Computed values

Q: What does r2SCAN+rVV10 give for initially bare W(110), after adsorbing 3.5 F per nm² (0.85 nm² cell) (remark: from a provisional projection)?
A: The mean F-W ICOHP (added F bonded to 2 W) is -2.94 eV and the mean F-W bond order ICOBI (added F bonded to 2 W) is 0.31.